Relaxed structures from a DFT study of Si at the Σ27 (115)[1-10] symmetric tilt grain boundary in fcc Cu

They can include metastable forms and reference structures, such as a clean host or a free molecule. Learned potentials proposed many of the starting structures, and made any amorphous part.

A periodic cell (Cu215Si), relaxed in r2SCAN with the first 30 atoms held:
216
Lattice="7.5851 0 0 0 13.1378 0 0 0 24.9664" pbc="T T T"
Cu 0 7.559 0.283
Cu 2.528 7.559 0.283
Cu 5.057 7.559 0.283
Cu 1.264 2.945 0.716
Cu 3.793 2.945 0.716
Cu 6.321 2.945 0.716
Cu 1.264 5.498 1.005
Cu 3.793 5.498 1.005
Cu 6.321 5.498 1.005
Cu 0 10.713 0.956
Cu 2.528 10.713 0.956
Cu 5.057 10.713 0.956
Cu 1.264 12.79 1.396
Cu 3.793 12.79 1.396
Cu 6.321 12.79 1.396
Cu 1.264 6.221 23.57
Cu 3.793 6.221 23.57
Cu 6.321 6.221 23.57
Cu 0 4.144 24.01
Cu 2.528 4.144 24.01
Cu 5.057 4.144 24.01
Cu 1.264 12.067 23.961
Cu 3.793 12.067 23.961
Cu 6.321 12.067 23.961
Cu 1.264 9.514 24.25
Cu 3.793 9.514 24.25
Cu 6.321 9.514 24.25
Cu 0 0.99 24.683
Cu 2.528 0.99 24.683
Cu 5.057 0.99 24.683
Cu 1.262 8.718 2.034
Cu 3.79 8.718 2.035
Cu 6.319 8.718 2.035
Cu 0.003 1.59 2.287
Cu 2.532 1.59 2.286
Cu 5.06 1.59 2.287
Cu 2.526 4.088 2.635
Cu 5.054 4.088 2.634
Cu 7.583 4.089 2.635
Cu 2.522 6.679 3.006
Cu 5.05 6.679 3.006
Cu 7.579 6.679 3.006
Cu 1.264 10.97 3.088
Cu 3.792 10.97 3.088
Cu 6.32 10.971 3.087
Cu 1.267 0.127 3.814
Cu 3.795 0.129 3.815
Cu 6.323 0.129 3.815
Cu 1.261 2.54 4.233
Cu 3.79 2.54 4.233
Cu 6.316 2.54 4.233
Cu 2.522 9.14 4.175
Cu 5.051 9.141 4.175
Cu 7.579 9.14 4.175
Cu 1.256 4.976 4.605
Cu 3.785 4.977 4.604
Cu 6.312 4.978 4.604
Cu 1.251 7.337 5.242
Cu 3.78 7.337 5.241
Cu 6.307 7.337 5.242
Cu 2.526 11.624 5.161
Cu 5.053 11.626 5.162
Cu 7.582 11.624 5.161
Cu 2.523 0.899 5.809
Cu 5.051 0.902 5.812
Cu 7.58 0.9 5.808
Cu 2.519 3.287 6.236
Cu 5.045 3.289 6.238
Cu 7.571 3.288 6.234
Cu 1.254 9.858 6.245
Cu 3.783 9.858 6.245
Cu 6.31 9.859 6.245
Cu 2.514 5.677 6.669
Cu 5.04 5.673 6.675
Cu 7.567 5.677 6.669
Cu 1.256 12.372 7.239
Cu 3.783 12.375 7.241
Cu 6.313 12.374 7.24
Cu 2.512 8.092 7.323
Cu 5.039 8.087 7.326
Cu 7.566 8.093 7.323
Cu 1.25 1.597 7.866
Cu 3.775 1.598 7.872
Cu 6.31 1.598 7.871
Cu 1.243 4.042 8.224
Cu 3.77 4.035 8.245
Cu 6.302 4.035 8.245
Cu 2.514 10.576 8.319
Cu 5.042 10.574 8.318
Cu 7.57 10.577 8.32
Cu 3.765 6.445 8.675
Cu 6.304 6.445 8.675
Cu 1.242 6.453 8.667
Cu 1.243 8.748 9.401
Cu 3.772 8.742 9.405
Cu 6.299 8.742 9.405
Cu 2.509 13.034 9.473
Cu 5.04 13.026 9.459
Cu 7.572 13.034 9.474
Cu 2.505 2.476 9.836
Cu 5.037 2.475 9.829
Cu 7.57 2.474 9.837
Cu 2.491 4.977 10.204
Cu 5.033 4.986 10.191
Cu 7.575 4.976 10.203
Cu 1.247 11 10.46
Cu 3.775 10.999 10.46
Cu 6.303 11.001 10.46
Cu 1.246 6.94 11.092
Cu 3.775 6.922 11.097
Cu 6.303 6.922 11.097
Cu 3.789 1.046 11.461
Cu 6.29 1.041 11.459
Cu 1.246 1.078 11.49
Cu 2.509 9.002 11.537
Cu 5.036 9 11.537
Cu 7.562 9.004 11.536
Si 1.242 3.583 11.722
Cu 3.772 3.599 11.733
Cu 6.294 3.597 11.733
Cu 5.038 12.137 12.226
Cu 2.508 12.152 12.22
Cu 7.57 12.152 12.22
Cu 2.503 5.532 12.748
Cu 7.578 5.527 12.746
Cu 5.041 5.55 12.756
Cu 1.241 10.186 13.212
Cu 3.768 10.183 13.214
Cu 6.3 10.186 13.214
Cu 2.493 2.494 13.44
Cu 7.577 2.494 13.44
Cu 5.035 2.479 13.456
Cu 1.249 7.61 13.503
Cu 3.774 7.608 13.501
Cu 6.311 7.609 13.501
Cu 1.247 0.383 13.889
Cu 3.771 0.392 13.871
Cu 6.308 0.393 13.87
Cu 1.249 4.477 14.586
Cu 3.782 4.47 14.561
Cu 6.302 4.471 14.561
Cu 2.505 11.568 14.765
Cu 5.033 11.575 14.761
Cu 7.561 11.569 14.766
Cu 2.512 9.059 15.119
Cu 5.041 9.058 15.116
Cu 7.57 9.06 15.12
Cu 2.517 6.491 15.514
Cu 5.044 6.491 15.518
Cu 7.572 6.49 15.517
Cu 1.243 2.186 15.586
Cu 3.764 2.192 15.569
Cu 6.305 2.192 15.569
Cu 1.24 13.024 16.302
Cu 3.767 13.031 16.292
Cu 6.297 13.031 16.292
Cu 2.518 4.006 16.687
Cu 5.044 4.005 16.686
Cu 7.569 4.005 16.687
Cu 1.248 10.615 16.714
Cu 3.777 10.618 16.712
Cu 6.303 10.617 16.712
Cu 1.254 8.185 17.096
Cu 3.782 8.185 17.094
Cu 6.311 8.184 17.095
Cu 5.038 1.529 17.644
Cu 2.512 1.523 17.655
Cu 7.565 1.523 17.655
Cu 1.258 5.821 17.728
Cu 3.787 5.821 17.73
Cu 6.314 5.821 17.73
Cu 2.514 12.248 18.295
Cu 7.567 12.248 18.295
Cu 5.041 12.251 18.292
Cu 1.255 3.284 18.743
Cu 3.784 3.286 18.744
Cu 6.312 3.285 18.745
Cu 2.52 9.865 18.722
Cu 5.048 9.866 18.722
Cu 7.576 9.865 18.723
Cu 2.526 7.481 19.156
Cu 5.055 7.481 19.155
Cu 7.583 7.481 19.157
Cu 1.251 0.766 19.733
Cu 3.781 0.768 19.732
Cu 6.306 0.769 19.731
Cu 0 5.062 19.802
Cu 2.527 5.062 19.802
Cu 5.056 5.063 19.803
Cu 1.257 11.546 20.361
Cu 3.785 11.546 20.36
Cu 6.312 11.548 20.361
Cu 1.263 9.113 20.729
Cu 3.791 9.113 20.729
Cu 6.319 9.113 20.729
Cu 2.523 2.569 20.804
Cu 5.051 2.57 20.803
Cu 7.58 2.569 20.803
Cu 1.271 6.701 21.15
Cu 3.799 6.702 21.149
Cu 6.328 6.702 21.149
Cu 1.264 4.406 21.878
Cu 3.793 4.406 21.878
Cu 6.322 4.406 21.878
Cu 2.521 0.107 21.964
Cu 5.05 0.106 21.964
Cu 7.578 0.106 21.963
Cu 2.526 10.658 22.33
Cu 5.054 10.657 22.331
Cu 7.583 10.657 22.33
Cu 0.005 8.161 22.677
Cu 2.533 8.161 22.678
Cu 5.062 8.161 22.677
Cu 1.261 2.15 22.937
Cu 3.79 2.149 22.936
Cu 6.318 2.149 22.935

A periodic cell (Cu215Si), relaxed in r2SCAN with the first 30 atoms held:
216
Lattice="7.5851 0 0 0 13.1378 0 0 0 24.9664" pbc="T T T"
Cu 0 7.559 0.283
Cu 2.528 7.559 0.283
Cu 5.057 7.559 0.283
Cu 1.264 2.945 0.716
Cu 3.793 2.945 0.716
Cu 6.321 2.945 0.716
Cu 1.264 5.498 1.005
Cu 3.793 5.498 1.005
Cu 6.321 5.498 1.005
Cu 0 10.713 0.956
Cu 2.528 10.713 0.956
Cu 5.057 10.713 0.956
Cu 1.264 12.79 1.396
Cu 3.793 12.79 1.396
Cu 6.321 12.79 1.396
Cu 1.264 6.221 23.57
Cu 3.793 6.221 23.57
Cu 6.321 6.221 23.57
Cu 0 4.144 24.01
Cu 2.528 4.144 24.01
Cu 5.057 4.144 24.01
Cu 1.264 12.067 23.961
Cu 3.793 12.067 23.961
Cu 6.321 12.067 23.961
Cu 1.264 9.514 24.25
Cu 3.793 9.514 24.25
Cu 6.321 9.514 24.25
Cu 0 0.99 24.683
Cu 2.528 0.99 24.683
Cu 5.057 0.99 24.683
Cu 1.261 8.72 2.036
Cu 3.79 8.72 2.035
Cu 6.319 8.72 2.036
Cu 0.004 1.59 2.287
Cu 2.533 1.591 2.288
Cu 5.06 1.591 2.289
Cu 2.527 4.087 2.633
Cu 5.054 4.087 2.633
Cu 7.583 4.087 2.633
Cu 2.523 6.68 3.003
Cu 5.05 6.68 3.003
Cu 7.579 6.679 3.005
Cu 1.263 10.974 3.09
Cu 3.792 10.974 3.089
Cu 6.32 10.974 3.09
Cu 1.267 0.131 3.818
Cu 3.795 0.133 3.818
Cu 6.323 0.131 3.817
Cu 1.262 2.541 4.236
Cu 3.79 2.544 4.239
Cu 6.319 2.541 4.235
Cu 2.523 9.145 4.175
Cu 5.05 9.145 4.175
Cu 7.578 9.146 4.177
Cu 1.259 4.977 4.598
Cu 3.785 4.979 4.6
Cu 6.311 4.978 4.597
Cu 1.253 7.34 5.233
Cu 3.779 7.338 5.239
Cu 6.305 7.34 5.233
Cu 2.526 11.63 5.165
Cu 5.052 11.63 5.165
Cu 7.581 11.63 5.166
Cu 2.522 0.906 5.816
Cu 5.053 0.906 5.816
Cu 7.58 0.904 5.815
Cu 2.514 3.291 6.245
Cu 5.05 3.292 6.244
Cu 7.574 3.291 6.24
Cu 1.255 9.864 6.245
Cu 3.782 9.861 6.246
Cu 6.309 9.866 6.245
Cu 7.568 5.683 6.647
Cu 2.511 5.676 6.667
Cu 5.042 5.677 6.667
Cu 1.256 12.382 7.248
Cu 3.784 12.381 7.247
Cu 6.312 12.383 7.249
Cu 2.509 8.089 7.32
Cu 5.042 8.089 7.321
Cu 7.568 8.097 7.315
Cu 1.248 1.605 7.883
Cu 3.779 1.601 7.875
Cu 6.309 1.604 7.884
Cu 3.773 4.035 8.243
Cu 1.239 4.043 8.254
Cu 6.307 4.042 8.255
Cu 2.515 10.578 8.317
Cu 5.041 10.579 8.318
Cu 7.571 10.583 8.317
Cu 1.236 6.45 8.668
Cu 3.773 6.449 8.665
Cu 6.31 6.448 8.668
Cu 1.245 8.749 9.398
Cu 3.772 8.741 9.399
Cu 6.301 8.749 9.397
Cu 2.514 13.033 9.484
Cu 5.039 13.034 9.483
Cu 7.569 13.053 9.486
Cu 2.522 2.477 9.847
Cu 5.028 2.474 9.848
Cu 7.568 2.513 9.856
Cu 2.507 4.987 10.191
Cu 5.032 4.986 10.191
Si 7.565 4.996 10.192
Cu 1.247 10.998 10.457
Cu 3.777 10.99 10.46
Cu 6.307 10.999 10.456
Cu 1.239 6.91 11.089
Cu 3.774 6.922 11.094
Cu 6.307 6.908 11.089
Cu 1.248 1.083 11.481
Cu 3.776 1.082 11.487
Cu 6.304 1.082 11.479
Cu 2.504 8.992 11.533
Cu 5.039 8.993 11.532
Cu 7.563 8.998 11.533
Cu 3.769 3.636 11.765
Cu 6.307 3.65 11.755
Cu 1.232 3.651 11.755
Cu 2.513 12.162 12.203
Cu 5.04 12.163 12.203
Cu 7.568 12.164 12.204
Cu 2.519 5.59 12.789
Cu 5.031 5.59 12.788
Cu 7.567 5.59 12.788
Cu 1.241 10.208 13.198
Cu 3.769 10.205 13.196
Cu 6.297 10.208 13.199
Cu 7.563 2.447 13.443
Cu 2.5 2.453 13.438
Cu 5.039 2.453 13.438
Cu 1.249 7.654 13.489
Cu 3.777 7.655 13.494
Cu 6.305 7.652 13.489
Cu 1.247 0.367 13.88
Cu 3.775 0.37 13.88
Cu 6.303 0.368 13.88
Cu 1.249 4.434 14.535
Cu 3.776 4.433 14.54
Cu 6.304 4.436 14.535
Cu 2.505 11.564 14.769
Cu 5.032 11.564 14.77
Cu 7.561 11.563 14.77
Cu 2.512 9.068 15.117
Cu 5.041 9.067 15.118
Cu 7.569 9.067 15.118
Cu 2.517 6.479 15.491
Cu 5.044 6.479 15.49
Cu 7.573 6.477 15.487
Cu 1.242 2.175 15.576
Cu 3.77 2.178 15.572
Cu 6.299 2.176 15.576
Cu 1.238 13.019 16.302
Cu 3.766 13.021 16.302
Cu 6.295 13.02 16.302
Cu 2.514 4.003 16.669
Cu 5.043 4.004 16.669
Cu 7.571 4.004 16.668
Cu 1.249 10.612 16.72
Cu 3.776 10.611 16.719
Cu 6.305 10.612 16.72
Cu 1.254 8.176 17.085
Cu 3.782 8.177 17.086
Cu 6.311 8.176 17.085
Cu 2.51 1.52 17.653
Cu 5.037 1.521 17.652
Cu 7.566 1.52 17.654
Cu 1.258 5.816 17.717
Cu 3.786 5.816 17.719
Cu 6.314 5.816 17.717
Cu 2.512 12.245 18.3
Cu 5.039 12.245 18.3
Cu 7.568 12.245 18.3
Cu 1.254 3.287 18.733
Cu 3.782 3.288 18.733
Cu 6.311 3.287 18.733
Cu 2.52 9.86 18.723
Cu 5.048 9.86 18.723
Cu 7.577 9.86 18.723
Cu 2.526 7.476 19.15
Cu 5.055 7.476 19.15
Cu 7.583 7.475 19.149
Cu 1.251 0.765 19.734
Cu 3.779 0.766 19.735
Cu 6.307 0.766 19.733
Cu 2.527 5.061 19.798
Cu 5.056 5.061 19.798
Cu 7.584 5.061 19.798
Cu 1.256 11.544 20.363
Cu 3.783 11.544 20.364
Cu 6.312 11.544 20.363
Cu 1.263 9.11 20.728
Cu 3.791 9.11 20.728
Cu 6.32 9.11 20.728
Cu 2.522 2.572 20.797
Cu 5.051 2.572 20.797
Cu 7.58 2.57 20.798
Cu 1.27 6.7 21.148
Cu 3.799 6.7 21.147
Cu 6.327 6.7 21.147
Cu 1.264 4.405 21.877
Cu 3.793 4.406 21.876
Cu 6.322 4.405 21.877
Cu 2.521 0.107 21.964
Cu 5.049 0.107 21.964
Cu 7.578 0.107 21.963
Cu 2.526 10.655 22.332
Cu 5.054 10.655 22.331
Cu 7.582 10.655 22.332
Cu 0.005 8.159 22.677
Cu 2.533 8.16 22.677
Cu 5.061 8.16 22.676
Cu 1.262 2.148 22.933
Cu 3.79 2.149 22.932
Cu 6.318 2.148 22.933

A periodic cell (Cu215Si), relaxed in r2SCAN with the first 30 atoms held:
216
Lattice="7.5851 0 0 0 13.1378 0 0 0 24.9664" pbc="T T T"
Cu 0 7.559 0.283
Cu 2.528 7.559 0.283
Cu 5.057 7.559 0.283
Cu 1.264 2.945 0.716
Cu 3.793 2.945 0.716
Cu 6.321 2.945 0.716
Cu 1.264 5.498 1.005
Cu 3.793 5.498 1.005
Cu 6.321 5.498 1.005
Cu 0 10.713 0.956
Cu 2.528 10.713 0.956
Cu 5.057 10.713 0.956
Cu 1.264 12.79 1.396
Cu 3.793 12.79 1.396
Cu 6.321 12.79 1.396
Cu 1.264 6.221 23.57
Cu 3.793 6.221 23.57
Cu 6.321 6.221 23.57
Cu 0 4.144 24.01
Cu 2.528 4.144 24.01
Cu 5.057 4.144 24.01
Cu 1.264 12.067 23.961
Cu 3.793 12.067 23.961
Cu 6.321 12.067 23.961
Cu 1.264 9.514 24.25
Cu 3.793 9.514 24.25
Cu 6.321 9.514 24.25
Cu 0 0.99 24.683
Cu 2.528 0.99 24.683
Cu 5.057 0.99 24.683
Cu 1.262 8.717 2.037
Cu 3.79 8.717 2.037
Cu 6.319 8.717 2.037
Cu 0.002 1.59 2.288
Cu 2.531 1.59 2.288
Cu 5.06 1.59 2.288
Cu 2.527 4.088 2.633
Cu 5.056 4.088 2.634
Cu 7.583 4.088 2.635
Cu 2.524 6.678 3.006
Cu 5.051 6.679 3.007
Cu 7.58 6.678 3.007
Cu 1.262 10.971 3.09
Cu 3.791 10.971 3.089
Cu 6.32 10.971 3.09
Cu 1.264 0.129 3.818
Cu 3.793 0.129 3.819
Cu 6.322 0.129 3.819
Cu 1.261 2.539 4.236
Cu 3.79 2.542 4.235
Cu 6.317 2.54 4.236
Cu 2.523 9.141 4.177
Cu 5.051 9.141 4.177
Cu 7.58 9.14 4.178
Cu 1.259 4.975 4.602
Cu 3.787 4.977 4.602
Cu 6.314 4.976 4.603
Cu 1.254 7.334 5.239
Cu 3.781 7.337 5.244
Cu 6.308 7.335 5.239
Cu 2.524 11.625 5.166
Cu 5.052 11.625 5.166
Cu 7.581 11.625 5.169
Cu 2.523 0.901 5.816
Cu 5.05 0.901 5.816
Cu 7.579 0.901 5.818
Cu 2.518 3.286 6.242
Cu 5.045 3.285 6.242
Cu 7.574 3.286 6.24
Cu 1.255 9.859 6.248
Cu 3.782 9.858 6.25
Cu 6.309 9.859 6.247
Cu 2.516 5.672 6.668
Cu 5.042 5.672 6.668
Cu 7.572 5.671 6.666
Cu 1.257 12.378 7.249
Cu 3.783 12.373 7.249
Cu 6.309 12.378 7.248
Cu 2.51 8.091 7.328
Cu 5.043 8.091 7.327
Cu 7.568 8.087 7.317
Cu 1.251 1.594 7.884
Cu 3.779 1.591 7.886
Cu 6.307 1.595 7.883
Cu 1.246 4.033 8.242
Cu 3.774 4.033 8.247
Cu 6.303 4.032 8.243
Cu 2.513 10.574 8.326
Cu 5.043 10.573 8.326
Cu 7.569 10.581 8.313
Cu 1.244 6.445 8.664
Cu 3.771 6.447 8.667
Cu 6.299 6.444 8.663
Cu 1.234 8.74 9.407
Cu 3.773 8.737 9.402
Cu 6.311 8.739 9.408
Cu 2.51 13.021 9.494
Cu 5.044 13.022 9.496
Cu 7.569 13.027 9.49
Cu 2.51 2.487 9.844
Cu 5.038 2.49 9.843
Cu 7.567 2.486 9.843
Cu 2.499 4.987 10.193
Cu 5.036 4.989 10.193
Cu 7.561 4.98 10.188
Cu 1.239 10.977 10.476
Cu 3.776 10.982 10.471
Cu 6.312 10.975 10.478
Cu 1.23 6.92 11.102
Cu 3.77 6.908 11.09
Cu 6.311 6.919 11.101
Cu 1.251 1.092 11.477
Cu 3.776 1.092 11.481
Cu 6.3 1.094 11.479
Cu 2.508 8.977 11.536
Cu 5.034 8.976 11.536
Si 7.564 8.967 11.527
Cu 1.239 3.627 11.758
Cu 3.767 3.631 11.758
Cu 6.293 3.629 11.758
Cu 2.511 12.176 12.201
Cu 5.038 12.175 12.203
Cu 7.567 12.203 12.204
Cu 2.507 5.574 12.771
Cu 5.035 5.574 12.771
Cu 7.564 5.555 12.777
Cu 1.218 10.193 13.163
Cu 3.769 10.206 13.186
Cu 6.318 10.19 13.165
Cu 2.503 2.463 13.452
Cu 5.03 2.465 13.453
Cu 7.559 2.465 13.453
Cu 1.244 7.631 13.508
Cu 3.776 7.643 13.491
Cu 6.309 7.629 13.507
Cu 1.246 0.381 13.88
Cu 3.773 0.378 13.878
Cu 6.3 0.381 13.882
Cu 1.246 4.448 14.547
Cu 3.772 4.446 14.543
Cu 6.298 4.448 14.547
Cu 2.494 11.56 14.747
Cu 5.038 11.559 14.748
Cu 7.559 11.568 14.761
Cu 2.511 9.071 15.109
Cu 5.041 9.072 15.109
Cu 7.569 9.072 15.13
Cu 2.514 6.487 15.496
Cu 5.041 6.487 15.495
Cu 7.57 6.482 15.507
Cu 1.241 2.182 15.581
Cu 3.768 2.181 15.581
Cu 6.296 2.182 15.582
Cu 1.238 13.023 16.297
Cu 3.764 13.016 16.29
Cu 6.29 13.022 16.297
Cu 2.511 4.007 16.676
Cu 5.04 4.007 16.676
Cu 7.568 4.006 16.677
Cu 1.249 10.618 16.714
Cu 3.774 10.615 16.708
Cu 6.301 10.618 16.715
Cu 1.256 8.183 17.088
Cu 3.781 8.184 17.084
Cu 6.307 8.183 17.089
Cu 2.51 1.518 17.653
Cu 5.034 1.519 17.653
Cu 7.565 1.519 17.654
Cu 1.255 5.82 17.721
Cu 3.784 5.822 17.719
Cu 6.311 5.82 17.722
Cu 2.511 12.247 18.296
Cu 5.036 12.247 18.296
Cu 7.567 12.247 18.296
Cu 1.254 3.283 18.736
Cu 3.781 3.286 18.736
Cu 6.309 3.283 18.737
Cu 2.519 9.864 18.72
Cu 5.045 9.864 18.72
Cu 7.576 9.863 18.719
Cu 2.526 7.479 19.151
Cu 5.052 7.479 19.151
Cu 7.581 7.478 19.15
Cu 1.25 0.766 19.733
Cu 3.778 0.767 19.735
Cu 6.306 0.766 19.733
Cu 2.526 5.061 19.798
Cu 5.054 5.061 19.798
Cu 7.583 5.059 19.797
Cu 1.254 11.545 20.36
Cu 3.783 11.546 20.362
Cu 6.311 11.546 20.36
Cu 1.261 9.112 20.727
Cu 3.789 9.112 20.727
Cu 6.318 9.112 20.726
Cu 2.522 2.571 20.799
Cu 5.05 2.571 20.798
Cu 7.579 2.57 20.799
Cu 1.269 6.7 21.147
Cu 3.797 6.7 21.147
Cu 6.326 6.7 21.146
Cu 1.264 4.405 21.877
Cu 3.792 4.406 21.877
Cu 6.32 4.405 21.876
Cu 2.521 0.107 21.964
Cu 5.05 0.107 21.964
Cu 7.578 0.106 21.964
Cu 2.525 10.657 22.33
Cu 5.053 10.657 22.33
Cu 7.581 10.656 22.33
Cu 0.004 8.161 22.676
Cu 2.532 8.16 22.676
Cu 5.061 8.16 22.676
Cu 1.261 2.148 22.933
Cu 3.79 2.149 22.933
Cu 6.318 2.148 22.933

A periodic cell (Cu215Si), relaxed in r2SCAN with the first 30 atoms held:
216
Lattice="7.5851 0 0 0 13.1378 0 0 0 24.9664" pbc="T T T"
Cu 0 7.559 0.283
Cu 2.528 7.559 0.283
Cu 5.057 7.559 0.283
Cu 1.264 2.945 0.716
Cu 3.793 2.945 0.716
Cu 6.321 2.945 0.716
Cu 1.264 5.498 1.005
Cu 3.793 5.498 1.005
Cu 6.321 5.498 1.005
Cu 0 10.713 0.956
Cu 2.528 10.713 0.956
Cu 5.057 10.713 0.956
Cu 1.264 12.79 1.396
Cu 3.793 12.79 1.396
Cu 6.321 12.79 1.396
Cu 1.264 6.221 23.57
Cu 3.793 6.221 23.57
Cu 6.321 6.221 23.57
Cu 0 4.144 24.01
Cu 2.528 4.144 24.01
Cu 5.057 4.144 24.01
Cu 1.264 12.067 23.961
Cu 3.793 12.067 23.961
Cu 6.321 12.067 23.961
Cu 1.264 9.514 24.25
Cu 3.793 9.514 24.25
Cu 6.321 9.514 24.25
Cu 0 0.99 24.683
Cu 2.528 0.99 24.683
Cu 5.057 0.99 24.683
Cu 1.262 8.719 2.037
Cu 3.79 8.717 2.037
Cu 6.319 8.717 2.038
Cu 0.004 1.591 2.288
Cu 2.533 1.591 2.288
Cu 5.061 1.59 2.289
Cu 2.527 4.088 2.633
Cu 5.055 4.088 2.635
Cu 7.584 4.088 2.634
Cu 2.524 6.677 3.005
Cu 5.052 6.677 3.005
Cu 7.581 6.678 3.005
Cu 1.263 10.973 3.089
Cu 3.791 10.972 3.09
Cu 6.321 10.972 3.09
Cu 1.266 0.131 3.818
Cu 3.795 0.13 3.818
Cu 6.324 0.131 3.818
Cu 1.262 2.541 4.236
Cu 3.79 2.541 4.238
Cu 6.318 2.542 4.238
Cu 2.523 9.142 4.178
Cu 5.051 9.141 4.177
Cu 7.58 9.142 4.178
Cu 1.259 4.976 4.605
Cu 3.785 4.974 4.603
Cu 6.317 4.976 4.602
Cu 1.253 7.334 5.236
Cu 3.78 7.333 5.235
Cu 6.311 7.334 5.235
Cu 2.525 11.629 5.165
Cu 5.054 11.628 5.165
Cu 7.582 11.629 5.165
Cu 2.523 0.906 5.816
Cu 5.052 0.902 5.817
Cu 7.581 0.905 5.816
Cu 2.518 3.29 6.243
Cu 5.046 3.285 6.248
Cu 7.575 3.29 6.243
Cu 1.254 9.863 6.244
Cu 3.782 9.863 6.246
Cu 6.313 9.863 6.246
Cu 2.512 5.675 6.675
Cu 5.043 5.668 6.659
Cu 7.575 5.676 6.675
Cu 1.256 12.378 7.249
Cu 3.781 12.379 7.246
Cu 6.317 12.38 7.246
Cu 2.51 8.092 7.319
Cu 5.041 8.09 7.307
Cu 7.572 8.092 7.318
Cu 1.251 1.601 7.881
Cu 3.78 1.599 7.884
Cu 6.309 1.599 7.884
Cu 1.246 4.037 8.249
Cu 3.771 4.038 8.251
Cu 6.306 4.037 8.253
Cu 2.511 10.571 8.322
Cu 5.044 10.587 8.314
Cu 7.576 10.572 8.322
Cu 3.786 6.449 8.655
Cu 6.29 6.448 8.655
Cu 1.245 6.455 8.688
Cu 1.244 8.731 9.422
Cu 3.787 8.748 9.386
Cu 6.29 8.748 9.385
Cu 2.513 13.035 9.478
Cu 5.039 13.026 9.485
Cu 7.568 13.038 9.479
Cu 2.51 2.493 9.848
Cu 5.039 2.485 9.848
Cu 7.567 2.494 9.848
Cu 2.501 5.001 10.205
Cu 5.032 4.983 10.196
Cu 7.566 4.999 10.206
Cu 1.246 10.997 10.461
Cu 3.77 10.985 10.461
Cu 6.309 10.988 10.46
Si 1.241 6.921 11.11
Cu 3.774 6.926 11.087
Cu 6.292 6.925 11.087
Cu 1.248 1.062 11.468
Cu 3.776 1.076 11.476
Cu 6.302 1.077 11.477
Cu 2.503 8.977 11.537
Cu 5.034 9.002 11.528
Cu 7.563 8.975 11.537
Cu 1.238 3.596 11.761
Cu 3.764 3.623 11.764
Cu 6.295 3.624 11.764
Cu 2.512 12.157 12.206
Cu 5.038 12.155 12.201
Cu 7.563 12.159 12.205
Cu 2.501 5.59 12.754
Cu 5.033 5.574 12.764
Cu 7.566 5.589 12.752
Cu 1.238 10.211 13.198
Cu 3.764 10.198 13.197
Cu 6.299 10.198 13.198
Cu 5.029 2.443 13.446
Cu 2.503 2.445 13.45
Cu 7.557 2.445 13.45
Cu 1.243 7.642 13.487
Cu 3.784 7.642 13.505
Cu 6.289 7.643 13.503
Cu 1.242 0.365 13.877
Cu 3.771 0.365 13.878
Cu 6.299 0.365 13.878
Cu 1.242 4.438 14.524
Cu 3.767 4.439 14.521
Cu 6.304 4.439 14.52
Cu 2.502 11.562 14.771
Cu 5.029 11.56 14.766
Cu 7.557 11.562 14.772
Cu 2.508 9.062 15.114
Cu 5.038 9.069 15.123
Cu 7.568 9.062 15.114
Cu 2.511 6.475 15.492
Cu 5.04 6.475 15.493
Cu 7.569 6.475 15.492
Cu 1.239 2.176 15.578
Cu 3.767 2.178 15.577
Cu 6.295 2.179 15.577
Cu 1.237 13.018 16.302
Cu 3.767 13.02 16.301
Cu 6.292 13.02 16.301
Cu 2.51 4.008 16.66
Cu 5.039 4.011 16.657
Cu 7.567 4.008 16.662
Cu 1.245 10.61 16.719
Cu 3.772 10.611 16.718
Cu 6.303 10.61 16.718
Cu 1.251 8.174 17.085
Cu 3.779 8.176 17.087
Cu 6.309 8.175 17.086
Cu 2.508 1.518 17.652
Cu 5.036 1.521 17.653
Cu 7.564 1.519 17.653
Cu 1.255 5.815 17.72
Cu 3.782 5.817 17.719
Cu 6.311 5.816 17.72
Cu 2.511 12.244 18.3
Cu 5.038 12.244 18.299
Cu 7.567 12.245 18.3
Cu 1.253 3.287 18.727
Cu 3.78 3.29 18.725
Cu 6.309 3.29 18.726
Cu 2.517 9.859 18.723
Cu 5.045 9.86 18.723
Cu 7.574 9.86 18.723
Cu 2.523 7.475 19.151
Cu 5.052 7.476 19.151
Cu 7.58 7.475 19.15
Cu 1.25 0.766 19.733
Cu 3.779 0.765 19.733
Cu 6.306 0.767 19.732
Cu 2.525 5.059 19.8
Cu 5.053 5.06 19.798
Cu 7.582 5.059 19.799
Cu 1.255 11.544 20.363
Cu 3.784 11.544 20.363
Cu 6.311 11.545 20.363
Cu 1.26 9.109 20.728
Cu 3.789 9.11 20.728
Cu 6.317 9.11 20.728
Cu 2.522 2.572 20.794
Cu 5.05 2.574 20.793
Cu 7.578 2.573 20.793
Cu 1.268 6.699 21.148
Cu 3.796 6.7 21.147
Cu 6.325 6.7 21.147
Cu 1.264 4.403 21.878
Cu 3.792 4.405 21.877
Cu 6.32 4.405 21.877
Cu 2.521 0.106 21.963
Cu 5.049 0.107 21.963
Cu 7.577 0.107 21.963
Cu 2.525 10.655 22.331
Cu 5.053 10.656 22.331
Cu 7.582 10.656 22.331
Cu 0.003 8.16 22.677
Cu 2.532 8.16 22.677
Cu 5.06 8.16 22.676
Cu 1.261 2.147 22.93
Cu 3.79 2.148 22.931
Cu 6.317 2.148 22.93
